Simulation summary

| crystal | space group | case | method | photon energy of the first bright exciton (counted from HSE06's gap) [eV] |
|---|---|---|---|---|
| niobium dioxide bromide | No. 11 | gap: HSE06 | the Bethe-Salpeter equation (on r2SCAN's bands, from HSE06's gap) | 2.50 |